Computed values

| Crystal | Symmetry | Case | Functional | Remark | Result |
|---|---|---|---|---|---|
| dissociation of adsorbed AlF2I into AlFI* and F* on Al-terminated Al3Ti(110) | - | - | RPBE//rev-vdW-DF2 | this method puts whole depositions too far uphill | reaction energy (each species adsorbed separately) 0.42 eV |
| wurtzite CdS | P63mc | Zn on Cd's site | DFT-HSE06 | - | only stable charge 0.00 e |
| Al3Sc | Pm-3m | H_i, energetically preferred site, H with 2 Al and 2 Sc neighbors, referenced to H2 gas | DFT-r2SCAN | not checked against measurements | solution energy (without zero-point energy) 0.71 eV; solution energy (with zero-point energy) 0.75 eV |
| Al3Y | P6_3/mmc | vacancy-mediated Al self-diffusion jump, migration path of 2.74 Å, initial-to-final site vector (-0.43, -0.43, 0) in crystal coordinates | RPBE + a wind-force scattering model | the same calculation in r2SCAN missed its lab check; its sign is often wrong in transition metals | electron-wind coefficient K, the wind's effective charge times the resistivity (negative if pushed along the electron flow) (current along the jump) -88 μΩ cm |
| MoO2I2 + SiH2Cl2 → MoH(O)2I + SiHCl2I ligand-exchange transition state in the gas phase | - | along the singlet reaction coordinate | ωB97X-D3(BJ) | - | Si-I distance (forming bond) 2.49 Å; Si-I Mayer bond order (forming bond) 0.92 |
| alpha-Al2O3 | R-3c | Cl on O's site next to interstitial H, charge +2, C1 symmetry, local vibrational mode: the 3rd highest of 3, a bend or wag of H across its bond to O | DFT-r2SCAN | - | share of the mode's kinetic energy (on the defect's H) 0.82; share of the mode's kinetic energy (on an O 0.99 Å from the defect's H) 0.06; angle of the motion from the c axis (for the defect's H) 72 degrees |
| monoclinic O2Zr | P2_1/c | Ce_Zr | DD-RSH-CAM | less sure for a partly filled d or f shell; not checked against measurements | transition level above valence band (0/-1) 4.33 eV; transition level below conduction band (0/-1) 1.96 eV |
| a-Ga2O3 | - | O atom (bonded to 3 Ga; 2.45 Å from the defect) at an O vacancy holding one H (charge +1; as H on metal; the missing O was bonded to 3 Ga; nearest metals Ga at 1.7 Å, Ga at 1.8 Å, Ga at 2.4 Å, Ga at 3.0 Å and Ga at 3.1 Å) | DFT-r2SCAN | not checked against measurements; a learned potential made the glass; includes a lasting rearrangement of the glass; without the cell's charged background, about 0.2 eV higher per unit of positive charge; with the core hole its sign may differ | initial-state O 1s binding-energy shift (relative to its element's mean in the defect-free film) 0.41 eV; initial-state O 1s binding-energy shift (relative to the same atom without the defect) 0.59 eV |
| gas-phase ion-pair formation e⁻ + CoCp(CO)(N2) → CoCp(CO)⁻ + N2⁺ + e⁻ | - | - | r2SCAN-D4//ωB97X-D3(BJ) | not checked against measurements; the double hybrid and the other functionals disagree; a ground state's spin is unsure | thermochemical threshold energy at 0 K 15.26 eV |
| thermal ALD of IrAl on Al/Ir-terminated IrAl(110) from IrF6, then Al(C2H5)3 | - | doses: 10 Pa for 2 s then 100 Pa for 10 s, with 5 s purges | a mean-field microkinetic model on RPBE//rev-vdW-DF2 (worse than guessing on published processes) | this model missed its lab check; saturation is unsure, as dense layers rebuild the surface; no growth of IrAl, with solid C favoured; that may be false, as this functional puts deposition too far uphill; not yet steady | net Al growth per cycle (100 °C) -0.16 atoms/nm²; net Ir growth per cycle (100 °C) 0.00 atoms/nm²; net Al growth per cycle (400 °C) 0.00 atoms/nm²; net Ir growth per cycle (400 °C) 0.019 atoms/nm² |
| gaseous W(CO)(NO) | - | name: carbonyl(nitrosyl)tungsten | ωB97M-V//ωB97X-D3(BJ) | - | ground-state spin multiplicity 2 |
| gaseous B(NHMe)3 | - | name: tris(methylamino)borane | CCSD(T)//ωB97X-D3(BJ) | not checked against measurements | adiabatic ionization energy 8.10 eV |